{"compound": "Al1 In3 Se6", "space_group": "Cm", "method": "r2SCAN+D3(BJ)", "computed Eg (direct) [eV]": 0.965}
{"compound": "tetragonal SiS₂", "space_group": "I4̄2d", "system": "[110], [001] shear strain component = +2.25%", "method": "HSE06", "computed energy band gap [eV]": 4.23}
{"compound": "Co2 P2 Y1", "space_group": "Fmmm", "method": "PBEsol", "mean atomic volume [Å3/atom]": 13.4}
{"compound": "Ga1 La1 Ni1 Pt1", "space_group": "R3m", "method": "r2SCAN", "remark": "without LO-TO splitting", "ω_max(Γ) [1/cm]": 224}
{"compound": "Br1 Cs2 I1 O8", "space_group": "I4̄m2", "system": "+0.5% (001) biaxial strain", "method": "PBEsol", "strain-induced change in total energy [meV atom⁻¹]": 0.090, "mean in-plane stress σ∥ (positive = tensile) [GPa]": 0.136}
{"compound": "C3 Ge1 Si4", "space_group": "Pmm2", "system": "under 6 GPa", "method": "PBEsol", "mean atomic volume [Å3/atom]": 11.8}
{"compound": "Al2 B1 N2 P1", "space_group": "Imm2", "method": "RPA@r2SCAN", "formation energy per atom [eV per atom]": -0.96}
{"compound": "Hg1 Pb1 Se2", "space_group": "Cm", "system": "under 4 GPa", "method": "PBE0-1/3", "computed Eg (direct) [eV]": 2.466}